First-principles data

monoclinic Ta2Ru2C3 (C2/m); r2SCAN+rVV10; E_form -0.18 eV per atom
tetragonal Ni4Nb (I4/m); r2SCAN+rVV10; DOS within ~0.2 eV of EF 1.140 states/eV per atom
tetragonal AuPt4Mn5 (P4/mmm); r2SCAN+rVV10 (remark: not the ground state); mean atomic volume 15.1 A^3/atom
monoclinic BiPSe3 (P21/m), in the BiAsSe3 lattice; DFT-HSE06; theoretical energy band gap 0.82 eV
monoclinic Al3Te2Se2 (C2/m), (100) plane strained biaxially by -0.75%; PBEsol+D4; mean atomic volume 22.1 A^3/atom
triclinic C7H5Br2NO2 (P-1), pressure: 3 GPa; HSE06+D3; theoretical energy band gap 3.62 eV
hexagonal BiAlRu3Y (P-6m2); MGGAC; magnetic moment 0.25 μB/atom
cubic IrCr2 (Fd-3m); BEEF-vdW; mean atomic volume 12.5 A^3/atom
Cu3Ga (Pm-3m); DFT-PBEsol; compression modulus 152 GPa
triclinic Al2Cu2Se2TeS (P1); DFT-r2SCAN; length of lattice vector a 5.628 angstrom; b-axis lattice constant 5.638 angstrom; c-axis length 6.800 angstrom; crystallographic density Dx 4.692 g/cc; average distance from each atom to its closest neighbor 2.357 angstrom
trigonal Zn3Cd3SSe5 (P3m1); DFT-HSE06; E_form -0.78 eV per atom
trigonal Sc2Te (P-3m1), in the Sc2Se lattice; r2SCAN+rVV10; average distance from each atom to its closest neighbor 2.850 angstrom; Te-site bond length averaged over the 6 nearest neighbours 2.800 angstrom
cubic Al2CoRh (Pm-3m); PET-OMat-S (machine-learned potential); E_form -0.83 eV per atom
Ga7AlSe8 (P3m1); r2SCAN+D3(BJ); mean atomic volume 24.6 A^3/atom
B2Br3I3 (Pm), at 6 GPa; HSE06+D3; maximum first-shell bond length around iodine 2.091 angstrom; volumetric strain -34.94 %
orthorhombic B4NAsSb2 (Amm2); DFT-r2SCAN; DOS within ~0.2 eV of EF 0.089 states/eV per atom